First-principles data

- Hf₄SiC₂ (Cmcm): vdW-DF3-opt2 mean atomic volume 15.3 Å3/atom
- Mg₃ZnIn(001) (C2/m), t_film = 9.3 Å: SCAN+rVV10 E_vac − E_F 4.31 eV
- Nb₂BGe (P6₃/mmc), neutral Nb vacancy defect (Vac_Nb), 32-atom simulation cell, with respect to the elemental phases: WC (remark: doubtful: it includes the strain energy of another functional's geometry) ΔE_f 4.87 eV
- vanadium(101̄0) (Im3̄m), t_film = 11.1 Å: MEAM (force field) surface formation energy 2.66 J/m2 [experiment: V (bcc, Im-3m): mean surface energy = 2.5 J/m²]
- Ca₂Ir₂In(100) (P4/mbm), t_film = 6.9 Å: r2SCAN+SOC E_vac − E_F 2.93 eV
- V₅Mo₄(110) (I4/mmm), t_film = 6.4 Å: DFT-HSE06 D(E) averaged from about 0.2 eV below to about 0.2 eV above E_F 0.862 states/eV per atom
- CaPdGa₁₁ (P1̄), neutral Ga vacancy defect (Vac_Ga) (12-fold site), periodic cell with 26 atoms: DFT-r2SCAN average outward relaxation of the first-neighbor shell around the defect -0.141 angstrom, maximum atomic displacement in the host lattice 0.546 angstrom
- Ga2MnWO8 (Cmmm), (010) surface, 10.0 Å film: HSEsol total magnetic moment per atom 0.25 Bohr magnetons per atom
- copper(I) tetracyanoborate (P4̄3m), substitutional Hg on the Cu site (Hg_Cu), substituted fraction x = 1/4: DFT-r2SCAN net magnetic moment of the simulation cell (spin only) 0.999 μ_B, largest on-site spin moment 0.471 μ_B
- BeAg₂SiSe₄ (I4̄): SevenNet-l3i5 (machine-learned potential) G_Hill 16.28 GPa, E_VRH 44.40 GPa, elastic tensor component C11 77.13 GPa, elastic tensor component C12 49.00 GPa, elastic tensor component C13 45.48 GPa, elastic tensor component C33 60.17 GPa
- CdSe (Fm-3m), Si substituting for Se, 1 in 16: DFT-PBEsol cell parameter a 5.643 angstrom, average nearest-neighbor distance at the 6-coordinate dopant site 2.817 angstrom, volume change per atom 0.117 %
- H6PNO4 (I-42d): DFT-r2SCAN cell parameter a 7.345 angstrom, length of lattice vector c 7.614 angstrom [experiment: a = 7.499, c = 7.549 Å (tetragonal, point group -42m, single crystal, 293 K)]
- Ce₂Ru₂Al, (010) film, approximately 10 Å thick, with Lu on the outermost Ce sites: BEEF-vdW (remark: doubtful: the cells may differ in a second way, such as a distortion that only some of them made, so their differences needn't come from the stated change) D(E) averaged from about 0.2 eV below to about 0.2 eV above E_F 1.109 states/eV per atom
- geikielite (MgTiO3) (R-3), Y substituting for Ti, 1 in 8: PET-OMat-S (machine-learned potential) substitution energy E_sub 1.55 eV
- PbCd₂Te₃ (P1), neutral Pb vacancy defect (Vac_Pb) (site 2 of 2), 36-atom simulation cell, with respect to the elemental phases: DFT-r2SCAN ΔE_f 2.38 eV
- monoclinic Ga2S3 (Cc), Hf substituting for Ga (site 2 of 2), 1 in 12: DD-r2SCANH calculated largest energy gap near the Fermi level 1.941 eV, calculated ε(lowest unoccupied) − ε(highest occupied) 1.168 eV, net magnetic moment of the simulation cell (spin only) 1 μ_B, largest on-site spin moment 0.320 μ_B [experiment: undoped Ga2S3 (Cc): band gap = 2.8 eV]